First-principles data

Compound  System  Method  Remark  Result
amorphous Ga-Zn-O with Ga:Zn = 1:2  O atom (bonded to 2 Ga and 1 Zn; 2.80 Å from the defect) at interstitial H (charge -1; as H on metal; nearest metals Zn at 1.7 Å, Zn at 1.8 Å, Zn at 1.9 Å, Zn at 2.6 Å and Zn at 3.3 Å)  HSE06 on r2SCAN geometries  such values missed their lab check; a learned potential made the glass; usually not the lowest form at this charge  NQCC C_Q for ¹⁷O 4.87 MHz
amorphous Ga-Zn-O with Ga:Zn = 2:1  O atom (neighbours Ga at 1.83 Å (which has 4 O), Zn at 1.87 Å (3 O), Ga at 1.87 Å (5 O); 2.49 Å from the defect) at interstitial H (charge -1; as H on metal; nearest metals Ga at 1.6 Å, Zn at 1.9 Å, Ga at 3.0 Å, Ga at 3.3 Å and Ga at 3.6 Å)  LAK on r2SCAN geometries  such values missed their lab check; a learned potential made the glass; usually not the lowest form at this charge; includes a lasting rearrangement of the glass  NQCC C_Q for ¹⁷O 3.84 MHz; quadrupole asymmetry parameter η 0.32
amorphous InGaZnO₄ generated with a cooling rate of 3 K/ps  O atom (neighbours In at 2.03 Å (which has 5 O), In at 2.13 Å (5 O), In at 2.20 Å (6 O); 2.76 Å from the defect) at an O vacancy (charge +2; the missing O was bonded to 1 In and 1 Ga; nearest metals In at 2.3 Å, Zn at 2.9 Å, Ga at 3.1 Å, In at 3.2 Å and In at 3.3 Å)  LAK on r2SCAN geometries  such values missed their lab check; a learned potential made the glass; includes a lasting rearrangement of the glass  NQCC C_Q for ¹⁷O 4.45 MHz; quadrupole asymmetry parameter η 0.64
non-crystalline In–Ga–Zn oxide with [In]:[Ga]:[Zn] = 1:3:2  O atom (bonded to 2 Ga and 1 Zn; 3.09 Å from the defect) at an O vacancy with one H 3.9 Å away (charge -1; as H on metal; the missing O was bonded to 1 Ga and 3 Zn; the metals nearest to the vacant site are Ga at 1.6 Å, Zn at 1.6 Å, Ga at 2.0 Å, Ga at 3.2 Å and Ga at 3.3 Å)  LAK on r2SCAN geometries  such values missed their lab check; a learned potential made the glass; it may ionize in a larger cell; metals trap two of the electrons, and in HSE06 such forms are almost never as stable as charge +1  NQCC C_Q for ¹⁷O 3.87 MHz
non-crystalline In–Ga–Zn oxide with [In]:[Ga]:[Zn] = 2:3:1  O atom (bonded to 1 In, 1 Ga and 1 Zn at 1.90 to 2.15 Å), defect-free quenched configuration #3  r2SCAN with semicore states  such values missed their lab check; a learned potential made the glass  NQCC C_Q for ¹⁷O 2.90 MHz
amorphous In-Zn oxide (In:Zn = 1:3)  O atom (bonded to 4 Zn; to 3 Zn without the defect; 3.25 Å from the defect) at an O vacancy holding two H (charge +2; as one H on metal and a hydroxyl; the missing O was bonded to 4 Zn; nearest metals Zn at 1.9 Å, Zn at 1.9 Å, Zn at 2.1 Å, Zn at 3.2 Å and Zn at 3.4 Å)  DFT (r2SCAN)  such values missed their lab check; a learned potential made the glass  NQCC C_Q for ¹⁷O -2.02 MHz; quadrupole asymmetry parameter η 0.67
amorphous-phase Ga₂O₃  O atom (bonded to 4 Ga; 3.93 Å from the defect) at an O vacancy (charge +2; the missing O was bonded to 3 Ga; nearest metals Ga at 2.1 Å, Ga at 2.1 Å, Ga at 2.2 Å, Ga at 3.1 Å and Ga at 3.1 Å)  DFT (r2SCAN)  such values missed their lab check; a learned potential made the glass  NQCC C_Q for ¹⁷O 2.00 MHz; quadrupole asymmetry parameter η 0.86
amorphous In-Ga-O with In:Ga = 1:2  O atom (bonded to 3 Ga; 2.76 Å from the defect) at an O vacancy holding one H (charge -1; as H on metal; the missing O was bonded to 2 In and 2 Ga; nearest metals In at 1.8 Å, Ga at 2.0 Å, In at 2.1 Å, Ga at 2.5 Å and Ga at 3.7 Å)  LAK on r2SCAN geometries  such values missed their lab check; a learned potential made the glass; metals trap two of the electrons, and in HSE06 such forms are almost never as stable as charge +1  NQCC C_Q for ¹⁷O 3.50 MHz
amorphous In-Ga-Zn oxide (In:Ga:Zn = 4:1:1)  O atom (bonded to 4 In; 3.40 Å from the defect) at interstitial H (charge +1; as a hydroxyl; nearest metals Ga at 2.7 Å, In at 2.7 Å, In at 2.8 Å, In at 2.9 Å and In at 3.0 Å)  LAK on r2SCAN geometries  such values missed their lab check; a learned potential made the glass; includes a lasting rearrangement of the glass  NQCC C_Q for ¹⁷O 2.77 MHz
amorphous In-Ga oxide (In:Ga = 2:1)  O atom (bonded to 3 In and 1 Ga; 3.48 Å from the defect) at an O vacancy (charge 0; the missing O was bonded to 1 In and 2 Ga; nearest metals Ga at 1.7 Å, Ga at 2.0 Å, In at 2.4 Å, In at 2.9 Å and Ga at 3.7 Å)  DFT (r2SCAN)  such values missed their lab check; a learned potential made the glass; it may ionize in a larger cell; the sign means little, as η is near 1  NQCC C_Q for ¹⁷O 1.58 MHz; quadrupole asymmetry parameter η 0.99
amorphous In-Zn-O with In:Zn = 2:1  O atom (bonded to 4 In; 2.78 Å from the defect) at interstitial H (charge -1; as H on metal; nearest metals In at 1.8 Å, In at 1.8 Å, In at 3.2 Å, In at 3.5 Å and In at 3.6 Å)  HSE06 on r2SCAN geometries  such values missed their lab check; a learned potential made the glass; usually not the lowest form at this charge; includes a lasting rearrangement of the glass  NQCC C_Q for ¹⁷O 3.23 MHz
amorphous In-Ga-O with In:Ga = 1:1  O atom (bonded to 4 In; to 3 In without the defect; 3.42 Å from the defect) at an O vacancy (charge +2; the missing O was bonded to 3 In and 1 Ga; nearest metals In at 2.4 Å, In at 2.4 Å, Ga at 2.5 Å, In at 2.6 Å and Ga at 3.1 Å)  DFT (r2SCAN)  such values missed their lab check; a learned potential made the glass; includes a lasting rearrangement of the glass  NQCC C_Q for ¹⁷O 1.62 MHz; quadrupole asymmetry parameter η 0.34
amorphous In-Zn-O with In:Zn = 1:5  O atom (bonded to 4 Zn; 2.78 Å from the defect) at an O vacancy with one H 2.3 Å away (charge -1; as H on metal; the missing O was bonded to 1 In and 4 Zn; the metals nearest to the vacant site are Zn at 1.5 Å, Zn at 1.7 Å, Zn at 2.0 Å, Zn at 2.4 Å and In at 2.4 Å)  DFT (r2SCAN)  such values missed their lab check; a learned potential made the glass; it may ionize in a larger cell; metals trap two of the electrons, and in HSE06 such forms are almost never as stable as charge +1  NQCC C_Q for ¹⁷O 3.78 MHz; quadrupole asymmetry parameter η 0.35
amorphous In-Ga-Zn oxide (In:Ga:Zn = 1:3:6)  O atom (bonded to 4 Zn; 2.93 Å from the defect) at an O vacancy with one H 2.9 Å away (charge -1; as H on metal; the missing O was bonded to 1 Ga and 2 Zn; the metals nearest to the vacant site are Ga at 1.5 Å, Zn at 1.7 Å, Zn at 1.8 Å, Zn at 2.7 Å and Ga at 3.3 Å)  DFT (r2SCAN)  such values missed their lab check; a learned potential made the glass; metals trap two of the electrons, and in HSE06 such forms are almost never as stable as charge +1  NQCC C_Q for ¹⁷O 2.37 MHz; quadrupole asymmetry parameter η 0.70
amorphous Ga-Zn-O with Ga:Zn = 5:1  O atom (bonded to 3 Ga; 3.58 Å from the defect) at an O vacancy holding one H (charge -1; as H on metal; the missing O was bonded to 3 Ga; nearest metals Ga at 1.6 Å, Ga at 1.7 Å, Ga at 2.2 Å, Ga at 3.2 Å and Ga at 3.3 Å)  HSE06 on r2SCAN geometries  such values missed their lab check; a learned potential made the glass; metals trap two of the electrons  NQCC C_Q for ¹⁷O -4.75 MHz
amorphous In-Ga oxide (In:Ga = 1:5)  O atom (bonded to 1 In and 2 Ga at 1.83 to 2.18 Å), defect-free, quenched sample 3  LAK on r2SCAN geometries  such values missed their lab check; a learned potential made the glass  NQCC C_Q for ¹⁷O 5.58 MHz
non-crystalline In–Ga–Zn oxide with [In]:[Ga]:[Zn] = 1:2:1  O atom (bonded to 2 Ga and 1 Zn; to 2 Ga and 2 Zn without the defect; 2.82 Å from the defect) at an O vacancy (charge +2; the missing O was bonded to 2 Ga and 1 Zn; nearest metals Ga at 2.5 Å, Zn at 2.7 Å, Ga at 2.7 Å, Ga at 2.9 Å and Ga at 3.1 Å)  DFT (r2SCAN)  such values missed their lab check; a learned potential made the glass  NQCC C_Q for ¹⁷O 2.02 MHz; quadrupole asymmetry parameter η 0.55
amorphous In-Ga-O with In:Ga = 3:1  O atom (of a hydroxyl; neighbours Ga at 1.95 Å (which has 3 O), In at 2.16 Å (5 O); H at 1.015 Å; 1.02 Å from the defect) at interstitial H (charge -1; as a hydroxyl; nearest metals Ga at 2.3 Å, In at 2.4 Å, Ga at 2.6 Å, In at 2.6 Å and In at 3.4 Å)  DFT (r2SCAN)  such values missed their lab check; a learned potential made the glass; it may ionize in a larger cell; metals trap two of the electrons, and in HSE06 such forms are almost never as stable as charge +1  NQCC C_Q for ¹⁷O 4.94 MHz; quadrupole asymmetry parameter η 0.40
amorphous Ga-Zn-O with Ga:Zn = 1:5  O atom (bonded to 1 Ga and 2 Zn; 1.59 Å from the defect) at interstitial H (charge -1; as a hydroxyl; nearest metals Zn at 2.4 Å, Ga at 2.4 Å, Zn at 2.5 Å, Zn at 2.7 Å and Zn at 2.7 Å)  LAK on r2SCAN geometries  such values missed their lab check; a learned potential made the glass; metals trap two of the electrons, and in HSE06 such forms are almost never as stable as charge +1; includes a lasting rearrangement of the glass  NQCC C_Q for ¹⁷O 3.66 MHz
amorphous-phase In₂O₃  O atom (of a hydroxyl; neighbours In at 2.21 Å (which has 6 O), In at 2.24 Å (6 O), In at 2.25 Å (6 O); H at 0.969 Å; 0.97 Å from the defect) at two interstitial H from a split H2 (charge 0; as one H on metal and a hydroxyl; the metals nearest to either H are In at 1.7 Å, In at 2.7 Å, In at 2.8 Å, In at 2.9 Å and In at 3.2 Å)  HSE06 on r2SCAN geometries  such values missed their lab check; a learned potential made the glass; includes a lasting rearrangement of the glass  NQCC C_Q for ¹⁷O -5.97 MHz; quadrupole asymmetry parameter η 0.10
amorphous Ga-Zn-O with Ga:Zn = 1:1  O atom (neighbours Ga at 1.80 Å (which has 4 O), Ga at 1.89 Å (5 O), Zn at 1.99 Å (5 O); 2.7 Å from the defect) at interstitial H (charge -1; as H on metal; nearest metals Ga at 1.6 Å, Ga at 2.5 Å, Zn at 2.7 Å, Ga at 2.8 Å and Zn at 3.0 Å)  LAK on r2SCAN geometries  such values missed their lab check; a learned potential made the glass; usually not the lowest form at this charge; includes a lasting rearrangement of the glass  NQCC C_Q for ¹⁷O 3.76 MHz; quadrupole asymmetry parameter η 0.73
non-crystalline In–Ga–Zn oxide with [In]:[Ga]:[Zn] = 3:2:1  O atom (bonded to 2 In and 2 Ga at 1.85 to 2.42 Å), defect-free quenched configuration #6  r2SCAN with semicore states  such values missed their lab check; a learned potential made the glass  NQCC C_Q for ¹⁷O 3.87 MHz
non-crystalline In–Ga–Zn oxide with [In]:[Ga]:[Zn] = 5:1:6  O atom (neighbours Zn at 1.91 Å (which has 4 O), Zn at 1.93 Å (4 O), In at 2.11 Å (4 O); 2.7 Å from the defect) at interstitial H (charge -1; as H on metal; nearest metals Zn at 1.7 Å, In at 1.9 Å, Zn at 2.2 Å, Zn at 3.3 Å and In at 3.5 Å)  HSE06 on r2SCAN geometries  such values missed their lab check; a learned potential made the glass; usually not the lowest form at this charge  NQCC C_Q for ¹⁷O 4.46 MHz; quadrupole asymmetry parameter η 0.39
non-crystalline In–Ga–Zn oxide with [In]:[Ga]:[Zn] = 2:1:2  O atom (bonded to 2 In, 1 Ga and 1 Zn; 3.31 Å from the defect) at an O vacancy (charge +2; the missing O was bonded to 2 In, 1 Ga and 1 Zn; nearest metals Ga at 1.6 Å, Zn at 2.1 Å, In at 2.6 Å, In at 2.8 Å and Zn at 3.4 Å)  HSE06 on r2SCAN geometries  such values missed their lab check; a learned potential made the glass  NQCC C_Q for ¹⁷O -3.66 MHz
non-crystalline In–Ga–Zn oxide with [In]:[Ga]:[Zn] = 1:4:1  O atom (bonded to 1 In, 1 Ga and 2 Zn at 1.85 to 2.41 Å), defect-free quenched configuration #4  r2SCAN with semicore states  such values missed their lab check; a learned potential made the glass  NQCC C_Q for ¹⁷O 3.40 MHz
non-crystalline In–Ga–Zn oxide with [In]:[Ga]:[Zn] = 3:1:1  O atom (bonded to 1 In and 2 Ga; 2.30 Å from the defect) at interstitial H (charge -1; as a hydroxyl; nearest metals Ga at 2.4 Å, In at 2.5 Å, In at 2.6 Å, Ga at 2.9 Å and In at 3.1 Å)  LAK on r2SCAN geometries  such values missed their lab check; a learned potential made the glass; it may ionize in a larger cell; metals trap two of the electrons, and in HSE06 such forms are almost never as stable as charge +1; includes a lasting rearrangement of the glass  NQCC C_Q for ¹⁷O 5.84 MHz
amorphous In-Ga-Zn oxide (In:Ga:Zn = 2:1:3)  O atom (bonded to 2 In and 2 Zn; 3.77 Å from the defect) at interstitial H (charge +1; as a hydroxyl; nearest metals Zn at 2.3 Å, Zn at 2.5 Å, Zn at 2.5 Å, Zn at 2.6 Å and Ga at 2.8 Å)  HSE06 on r2SCAN geometries  such values missed their lab check; a learned potential made the glass  NQCC C_Q for ¹⁷O 3.82 MHz
amorphous In-Zn-O with In:Zn = 1:2  O atom (bonded to 2 In and 2 Zn; 3.04 Å from the defect) at an O vacancy with one H 2.4 Å away (charge -1; as H on metal; the missing O was bonded to 2 In and 2 Zn; the metals nearest to the vacant site are In at 1.8 Å, Zn at 2.2 Å, In at 2.4 Å, Zn at 2.4 Å and Zn at 3.5 Å)  HSE06 on r2SCAN geometries  such values missed their lab check; a learned potential made the glass; it may ionize in a larger cell; metals trap two of the electrons, and in HSE06 such forms are almost never as stable as charge +1  NQCC C_Q for ¹⁷O 2.05 MHz
amorphous In-Zn-O with In:Zn = 5:1  O atom (bonded to 3 In and 1 Zn at 2.04 to 2.45 Å), defect-free quenched configuration #4  LAK on r2SCAN geometries  such values missed their lab check; a learned potential made the glass  NQCC C_Q for ¹⁷O 3.95 MHz
non-crystalline In–Ga–Zn oxide with [In]:[Ga]:[Zn] = 5:1:3  O atom (bonded to 3 In and 1 Zn; 2.83 Å from the defect) at interstitial H (charge -1; as H on metal; nearest metals In at 2.0 Å, In at 2.0 Å, Zn at 2.6 Å, Zn at 3.0 Å and Ga at 3.2 Å)  HSE06 on r2SCAN geometries  such values missed their lab check; a learned potential made the glass; usually not the lowest form at this charge  NQCC C_Q for ¹⁷O -1.50 MHz
amorphous In-Ga-Zn oxide (In:Ga:Zn = 1:1:2)  O atom (bonded to 2 In and 2 Zn; 3.69 Å from the defect) at an O vacancy with one H 2.1 Å away (charge -1; as H on metal; the missing O was bonded to 2 Ga and 1 Zn; the metals nearest to the vacant site are Ga at 1.4 Å, Ga at 1.4 Å, Zn at 2.1 Å, In at 3.1 Å and Zn at 3.1 Å)  HSE06 on r2SCAN geometries  such values missed their lab check; a learned potential made the glass; metals trap two of the electrons, and in HSE06 such forms are almost never as stable as charge +1  NQCC C_Q for ¹⁷O -2.84 MHz